Calculated properties

Calculations on the aqueous oxidation of the Si-H bond of Si(OSiH3)(SiH3)(OH)-H (a cluster model of silicon with oxygen) by HO2⁻ (3 further explicit waters, etchant at 1 mol/L, multistep oxidation) with DLPNO-CCSD(T)/CBS//B3LYP-D4 plus ωB97M-V/SMD solvation (remark: this method missed its lab check; the change with temperature is unreliable) yield a base-10 logarithm of the per-bond Eyring rate in s⁻¹ at 80 °C and an etchant concentration of 1 mol L⁻¹ of 6.3.
With optB88-vdW//rev-vdW-DF2, we obtain for C2H4* → CH2CH* + H* on the Sc/Si-terminated ScSi(010) surface (lattice constants c < a < b) (remark: not checked against measurements) a reaction energy at infinite separation of the adsorbed species of 0.06 eV.
With rev-vdW-DF2, we obtain for W_S point defect in suspended monolayer 2H-MoS2 (remark: such values missed their lab check) a (+/2+) charge transition level above the VBM of -0.46 eV, a (+/2+) charge transition level below the CBM of 2.18 eV, a vacuum-referenced (+2/+1) charge transition level of -6.62 eV, a (0/+) charge transition level above the VBM of 0.72 eV, a (0/+) charge transition level below the CBM of 1.01 eV and a vacuum-referenced (+1/0) charge transition level of -5.44 eV.
Calculations on a C atom (in C5H9O2; bonded to 3 H and C; one of 2 alike) of reacted acetylacetone (enol) (turned into C5H9O2 (with H from the slab, on Si)) on Si0.5Ge0.5(100)-(2×1):H with one H per dimer atom (coverage 0.82 per nm²) with PBEsol ΔSCF on r2SCAN+rVV10 geometries (remark: not checked against measurements; one random arrangement of the alloy; other products may be lower) yield a ΔBE(C 1s) vs. C bonded to 3 H and C in Hacac(g) (heavy neighbor at 1.49 Å) of -1.98 eV.
Calculations on the aqueous cleavage of the B-O bond of B(OH)2-OSi(OH)3 (a cluster model of borosilicate glass) by HF2⁻ with NH4⁺ (3 further explicit waters, etchant at 1 mol/L, its parts already together, associative path) with LC-ωPBE-D3(BJ)/SMD//B3LYP-D4 (remark: this method missed its lab check) yield a G(product complex) − G(separated reactants) at 25 °C of -6.8 kJ mol⁻¹.
With a collision-limit estimate on r2SCAN-D4//PBE0-D3(BJ), we obtain for the gas-phase reaction Zr(OMe)4(NH3) → Zr(OMe)4 + NH3 (remark: not checked against measurements) a log10 k∞ (s⁻¹), upper bound, 200 °C of 10.4, a log10 k∞ (s⁻¹), upper bound, 300 °C of 11.3 and a log10 k∞ (s⁻¹), upper bound, 400 °C of 12.0.
With ωB97M-V/SMD//B3LYP-D4 with 12 explicit outer waters and a learned potential's vibrations, we obtain for the aqueous conversion of [Zr(C2H4NO2)(OH)3(H2O)] (octahedral, singlet, ligand bound by 1 amine N and 1 carboxyl O) to [Zr(C2H4NO2)(OH)3(H2O)2] (capped trigonal prismatic, singlet, ligand bound by 1 amine N and 1 carboxyl O) (balanced by liquid water; ligand, in any protonation state: glycinate) (remark: not checked against measurements; unsure by about 10 kJ/mol) a change in standard Gibbs free energy at 25 °C of 5.0 kJ mol⁻¹.
Calculations on the reaction SiH3SiH2* → SiH3* + SiH2* on Cu(111) with rev-vdW-DF2 (remark: not checked against measurements) yield a reaction energy at infinite separation of the adsorbed species of 0.03 eV.
Calculations on C on Sb's site in free-standing monolayer antimonene (buckled honeycomb) with HSE06 yield a charge state with the lowest formation energy at midgap EF of 0.00 e, an upper end of the range of stable charges of 0.00 e and a lowest stable charge state of -1 e.
Calculations on an unsupported nanowire of diameter 0.63 nm with its axis along [100], made of zirconium mononitride [Fm-3m] (12 atoms per repeat, as Zr6N6, 300 K, current along the wire) with r2SCAN (remark: not checked against measurements) yield a ballistic conductance at -0.2 eV relative to the Fermi level of 3.19 G₀, a ballistic conductance at -0.1 eV relative to the Fermi level of 3.92 G₀, a ballistic conductance at +0.1 eV relative to the Fermi level of 3.97 G₀ and a ballistic conductance at +0.2 eV relative to the Fermi level of 3.95 G₀.
Calculations on vacancy-compensated Na-doped wurtzite Zn0.67Mg0.33O (Na on 4.17% of cation sites, vacancies on 2.08% of O sites) (stress-free, one quasi-random Zn30Mg16Na2O47 cell) with r2SCAN+rVV10 yield a mean qB(Zn) of 1.27 e, a mean qB(Mg) of 1.73 e, a mean qB(Na) of 0.85 e and a mean qB(O) of -1.44 e.
Calculations on the reaction Mo(CO)6 → Mo(CO)5* + CO* at a full inhibitor layer of butanal (bound by butanal → C4H7O* + ½ H2; 5.9 per nm²) on bare Mo(110) (1.54 nm² cell, gas at 10 Pa) with transition-state theory on optB88-vdW//r2SCAN+rVV10 (remark: not checked against measurements; from a constrained structure, not a true saddle; with estimated vibrations) yield a log10[k(250 °C)/s⁻¹] for the adsorbed precursor state reacting of -36.9.
Calculations on RuOF* dissociation to RuF* + O* at the (0001) surface of ruthenium with RPBE//rev-vdW-DF2 (remark: this method puts whole depositions too far uphill) yield a reaction energy at infinite separation of the adsorbed species of -0.69 eV.
With transition-state theory on rev-vdW-DF2//r2SCAN+rVV10, we obtain for the reaction MoCl5 → MoCl4* + Cl* at a full inhibitor layer of (dimethylamino)dimethyl(octyl)silane (bound by SiMe2(nOct)(NMe2) + H* → SiC10H23* + C2H7N; 2.7 per nm²), less one molecule per cell, on a-Al2O3 (7.2 OH/nm²) (1.11 nm² cell, gas at 10 Pa) (remark: not checked against measurements; energies may be too low, as the slab itself rearranged; from a constrained structure, not a true saddle; in the adsorbed product the ligand only bridges to the surface; one patch of a glass that a learned potential made; the product can fall back, so it assumes a further step that takes 1 s; the slab has a lower form; the top may be a constrained point on the way into the layer; with estimated vibrations) a log10 of the site-normalised net rate (s⁻¹) at 250 °C, parallel reactions not considered of -7.9, a log10 of the site-normalised net rate (s⁻¹) at 400 °C, parallel reactions not considered of -9.2 and a log10 of the site-normalised net rate (s⁻¹) at 550 °C, parallel reactions not considered of -10.1.
With ωB97M-V//ωB97X-D3(BJ), we obtain for gaseous Sn(NMe2)3 (name: tris(dimethylamido)tin) an E(cation//cation) − E(cation//neutral) of -0.62 eV and an energy change of the anion on relaxation from the neutral geometry of -0.67 eV.
With transition-state theory on ωB97M-V//r2SCAN+rVV10, we obtain for the reaction N-H* + HfCl4 → N-HfCl3* + HCl at a full inhibitor layer of pivalic acid (bound by tBuCOOH + NH2* → C5H9O2* + NH3; 3.4 per nm²), less one molecule per cell, on a-Si3N4 with 4.3 NH2/nm² and 4.3 NH/nm² (1.16 nm² cell, gas at 10 Pa) (remark: not checked against measurements; from a constrained structure, not a true saddle; its edge-sharing tetrahedra may be unusually reactive; one patch of a glass that a learned potential made; the slab has a lower form; the true top may be higher; with estimated vibrations) a log10 of the site-normalised net rate (s⁻¹) at 150 °C, parallel reactions not considered of -10.9, a log10 of the site-normalised net rate (s⁻¹) at 250 °C, parallel reactions not considered of -6.3 and a log10 of the site-normalised net rate (s⁻¹) at 350 °C, parallel reactions not considered of -4.1.
Calculations on the C_O defect in beta-gallia (threefold (two tetrahedral Ga neighbors) O site, charge +4, C relaxed off the site, like an interstitial beside a vacancy) with HSE06 (partly with r2SCAN force constants) + T-matrix (remark: not checked against measurements; the defect's scattering is probably a little low; a weak resonance can come from the cell's size; rough, as an atom is too loosely held to be harmonic) yield a resonance frequency for phonon scattering of 0.27 THz.
With r2SCAN ΔSCF on r2SCAN+rVV10 geometries, we obtain for a Cl atom (bonded to Ir of the surface) of reacted SiMe3Cl (split into C3H9Si (on O) and Cl (on Ir)) on Ir(111)-(2×2) with 0.25 ML of O in fcc sites (coverage 0.98 per nm²) (remark: its lab check passed, but had no case like this; other products may be lower) a Cl 2p3/2 core-level binding energy relative to EF (calibrated against one experimental peak) of 197.03 eV.
Calculations on the reaction Al (adatom) + Ga (top layer) → Al (top layer) + Ga (adatom) (incorporation of an adatom) on clean GaAs(110) surface (1.35 nm² cell) with r2SCAN+rVV10 (remark: includes a rearrangement of the surface) yield a Bader charge of the Al atom (as an adatom) of 0.80 e and a Bader charge of the Al atom (in the top layer) of 1.75 e.
Calculations on Ta(110) with one in four surface atoms substituted by Bi with PBEsol (remark: the added element's arrangement is assumed) yield a workfunction of 4.09 eV.
With r2SCAN-D4/SMD//B3LYP-D4, we obtain for the splitting of the silicon model compound Si(OH)3-SiH3 at the Si-Si bond by the HF2⁻ anion in water (2 further explicit waters, etchant at 1 mol/L, associative path) (remark: this method missed its lab check) a ΔG‡ at 25 °C (maximum rise in G from the reactants or any prior minimum) of 52.3 kJ mol⁻¹ and a base-10 logarithm of the per-bond Eyring rate in s⁻¹ at 25 °C and an etchant concentration of 1 mol L⁻¹ of 3.6.
Calculations on an O atom (bonded to 3 In and 1 Zn at 2.04 to 2.23 Å) in a-In–Ga–Zn–O with cation ratio In:Ga:Zn = 4:2:3 (defect-free, quenched sample 6) with r2SCAN (remark: such values missed their lab check; a learned potential made the glass) yield a ¹⁷O quadrupole coupling constant (C_Q) of -1.25 MHz and an EFG tensor asymmetry of 0.29.
Calculations on the process e⁻ + Sc(NH2)2 → Sc(NH2)⁻ + NH2 (DEA, gas phase) with ωB97M-V//ωB97X-D3(BJ) (remark: not checked against measurements) yield a minimum energy thermochemically required for the reaction at 0 K of 3.36 eV.
Calculations on interstitial H atom at the (113) twin interface of TiSi2 (C54) (one solute atom per 0.72 nm², with a the shortest axis and c the longest) with PBEsol (remark: not checked against measurements; the fracture surfaces are metastable) yield an effect of solute on work of separation, per solute atom, Rice-Wang (positive = cohesion-enhancing, negative = embrittling), without solute rearrangement to other surface sites of -0.38 eV.
Calculations on Ru8La3B6 [Fmmm] (r2SCAN structure, axes a < b < c) with LAK + Boltzmann transport with a constant mean free path (remark: not checked against measurements) yield a [ρ(B) − ρ(0)]/ρ(0) (orbital, B ⊥ J, mean of three axes, Bλ = 100 T nm) of 3.4 %, a [ρ(B) − ρ(0)]/ρ(0) (orbital, B ⊥ J, mean of three axes, Bλ = 1000 T nm) of 68 %, a longitudinal Lorentz-force magnetoresistance Δρ/ρ0 (three-axis mean, B × mean free path = 100 T nm) of 1.2 % and a longitudinal Lorentz-force magnetoresistance Δρ/ρ0 (three-axis mean, B × mean free path = 1000 T nm) of 16 %.
With binary-encounter-Bethe (BEB) theory on Hartree-Fock orbitals with an ωB97M-V threshold, we obtain for gaseous RhCp(CO)(CNMe) (name: carbonyl(cyclopentadienyl)(methyl isocyanide)rhodium) (remark: not checked against measurements; Hartree-Fock's electronic state may differ from DFT's) a peak total electron-impact ionisation cross-section of 25.1 Å² and an electron energy at the ionization cross section maximum of 79 eV.
With ωB97X-D3(BJ), we obtain for gaseous HfF4(PH3)⁻ (doublet, anion of: tetrafluoro(phosphine)hafnium) a max. bond angle F-Hf-P of 142 degrees.
With transition-state theory on optB88-vdW//r2SCAN+rVV10, we obtain for the reaction MoF6 → MoF5* + F* on amorphous WO3 with 4.1 OH per nm² (a model of tungsten's native oxide) (1.46 nm² cell, gas at 10 Pa) (remark: r2SCAN+rVV10 missed its lab check on sticking probabilities; from a constrained structure, not a true saddle; one patch of a glass that a learned potential made; the product can fall back, so it assumes a further step that takes 1 s; with estimated vibrations) a log10 of the site-normalised net rate (s⁻¹) at 150 °C, parallel reactions not considered of -1.9, a log10 of the site-normalised net rate (s⁻¹) at 250 °C, parallel reactions not considered of -4.0, a log10 of the site-normalised net rate (s⁻¹) at 350 °C, parallel reactions not considered of -5.4 and a log10 of the site-normalised net rate (s⁻¹) at 450 °C, parallel reactions not considered of -6.4.
Calculations on the reaction cyclo[CCCH2CCHCHCHCH]* → cyclo[CCCH2CCCHCHCH]* + H* on Al/Ir-terminated IrAl(110) with rev-vdW-DF2 (remark: not checked against measurements) yield a reaction energy at infinite separation of the adsorbed species of -0.51 eV.
Calculations on vacancy-compensated Nd-doped Pca2₁ HfO2, Nd on 18.8% of cation sites and vacancies on 4.69% of O sites (stress-free, one quasi-random Hf26Nd6O61 cell) with PBEsol (remark: not checked against measurements; the polar phase is strongly distorted) yield a cell length a of 5.261 Å, a unit-cell edge b of 5.114 Å and a c lattice parameter of 5.159 Å.
With r2SCAN, we obtain for C_O-K_i in quartz (silicon dioxide) [P3_221] (charge 0, C1 symmetry, local vibrational mode: the 2nd highest of 2, in a phonon gap) (remark: may lie within the host's longitudinal optical band) a fraction of the mode's kinetic energy localized on the defect's C atom of 0.67, a fraction of the mode's kinetic energy on a Si atom 1.84 Å from the defect's C atom (larger fraction of 2 such atoms) of 0.14, a kinetic energy distribution (KED) fraction for one silicon atom 1.82 Å from the defect's carbon of 0.04, a lesser of the fractional contributions to the mode kinetic energy from the 2 Si neighbours 1.84 Å away from the C of the defect of 0.04 and an angle of the mode eigenvector to the crystallographic c axis at the defect's carbon atom of 49 degrees.
With r2SCAN+rVV10, we obtain for one Pt atom on free-standing monolayer GaSe with one Se vacancy in the upper face (where it lands from above) (remark: this method missed its lab check) a height above the mid-plane of the sheet of 2.43 Å.